{"formula": "Sc3AlN", "sg": "Pm-3m", "case": "(210) surface", "xc": "r2SCAN", "surface energy γ [J m-2]": 1.94}
{"formula": "Cu₂MgSiTe₃S", "sg": "Cm", "case": "(010)-oriented surface", "xc": "r2SCAN+rVV10", "surface energy γ [J m-2]": 0.63}
{"formula": "PbSc₂Te₄", "sg": "C2/m", "case": "(401̄)-oriented surface", "xc": "r2SCAN+rVV10", "surface energy γ [J m-2]": 0.37}
{"formula": "La₃Mg₇Sn₄", "sg": "C2/m", "case": "(112)-oriented surface", "xc": "r2SCAN", "surface energy γ [J m-2]": 0.74}
{"formula": "Pd₅Ge", "sg": "C2/m", "case": "(023)-oriented surface", "xc": "r2SCAN+rVV10", "surface energy γ [J m-2]": 1.74}
{"formula": "Ba₃Lu₂O₆", "sg": "I4/mmm", "case": "(101)-oriented surface", "xc": "r2SCAN", "surface energy γ [J m-2]": 0.75}
{"formula": "Mo₂C", "sg": "Pbcn", "case": "(102)-oriented surface", "xc": "r2SCAN", "surface energy γ [J m-2]": 2.74}
{"formula": "BiMg₂FeO₆", "sg": "R3", "case": "(0001)-oriented surface", "xc": "r2SCAN", "remark": "may be polar", "surface energy γ [J m-2]": 1.27}
{"formula": "Sb₄Te₃", "sg": "R3̄m", "case": "(101̄7)-oriented surface", "xc": "r2SCAN+rVV10", "surface energy γ [J m-2]": 0.38}
{"formula": "LiSc₄Se₅S", "sg": "C2/m", "case": "(110)-oriented surface", "xc": "r2SCAN", "surface energy γ [J m-2]": 0.48}
{"formula": "Sb₂TeSe₂", "sg": "R3m", "case": "(112̄0)-oriented surface", "xc": "r2SCAN+rVV10", "surface energy γ [J m-2]": 0.48}
{"formula": "Dy₃GaS₆", "sg": "Cmc2₁", "case": "(221)-oriented surface", "xc": "r2SCAN", "surface energy γ [J m-2]": 0.61}
{"formula": "Na₂CrO₄", "sg": "Cmcm", "case": "(111)-oriented surface, treated as non-magnetic", "xc": "r2SCAN", "surface energy γ [J m-2]": 0.38}
{"formula": "PrFe₄B₄", "sg": "P4₂/n", "case": "(110)-oriented surface", "xc": "r2SCAN", "surface energy γ [J m-2]": 2.07}
{"formula": "NbPtSi", "sg": "Pnma", "case": "(210)-oriented surface", "xc": "r2SCAN", "surface energy γ [J m-2]": 1.90}
{"formula": "chalcopyrite AgInS2", "sg": "I-42d", "case": "(101) surface", "xc": "r2SCAN", "surface energy γ [J m-2]": 0.43}
{"formula": "CaPdIn₂", "sg": "Cmcm", "case": "(112)-oriented surface", "xc": "r2SCAN", "surface energy γ [J m-2]": 0.88}
{"formula": "SrAuAs", "sg": "P63/mmc", "case": "(11-23) surface", "xc": "r2SCAN", "surface energy γ [J m-2]": 0.77}
{"formula": "CsTlHg₂S₄", "sg": "I222", "case": "(011)-oriented surface", "xc": "r2SCAN", "surface energy γ [J m-2]": 0.19}
{"formula": "GaMoO₃", "sg": "C2/c", "case": "(221̄)-oriented surface", "xc": "r2SCAN+U", "surface energy γ [J m-2]": 1.27}
{"formula": "Sc4PdZn3", "sg": "Im-3m", "case": "(211) surface", "xc": "r2SCAN", "surface energy γ [J m-2]": 1.54}
{"formula": "Tl₂Te₃", "sg": "C2/c", "case": "(201̄)-oriented surface", "xc": "r2SCAN", "surface energy γ [J m-2]": 0.22}
{"formula": "Cd5SeS4", "sg": "I-4", "case": "(121) surface", "xc": "r2SCAN+rVV10", "remark": "may be polar", "surface energy γ [J m-2]": 0.74}
{"formula": "orthorhombic perovskite SrZrO₃", "sg": "Pnma", "case": "(001)-oriented surface", "xc": "r2SCAN", "surface energy γ [J m-2]": 1.31}